{"formula": "ordered Sn2.5Ge0.5C2", "sg": "R3m", "xc": "rev-vdW-DF2", "cell volume per atom [Å3/atom]": 18.4}
{"formula": "wurtzite aluminum phosphide", "case": "at a pressure of 4 GPa", "lab value": "AlP (sphalerite, F-43m) at ambient pressure: electronic permittivity 7.5 (derived from refractive index measurements); AlP (zincblende, F-43m) at ambient pressure: refractive index 3 (at 500 nm)", "xc": "DFT-PBEsol", "lowest optical phonon frequency at Γ (imaginary shown as negative) [cm^-1]": 89.35, "average high-frequency dielectric constant": 8.395, "n_avg (long-wavelength limit, mean over directions)": 2.897, "signed birefringence (nε − nω)": 0.067}